{"formula": "Si(001)-(2×1) with all other surface sites capped by H", "case": "reaction C2H4(g) → C2H4* (addition to dangling bonds; one C atom bonds to each site) at the two atoms of one dimer (bare Si and bare Si), 2.36 nm² cell", "xc": "rev-vdW-DF2//r²SCAN+rVV10", "remark": "not checked against measurements", "adsorption energy before reaction (negative if bound) [eV]": -0.61, "reaction energy (from the separated reactants to the product) [eV]": -2.17}